Rb3Mg2US6 (C2/m)
functional: r2SCAN+rVV10
opposite-spin valence band edge below the VBM: 0.59 eV
fully spin-polarised energy range at the bottom of the conduction band: 0.37 eV

triclinic C₁₅H₁₄BrCuN₃O₂ (P-1)
functional: HSE
maximum absolute local magnetic moment on Cu (atomic-sphere integration): 0.70 Bohr magnetons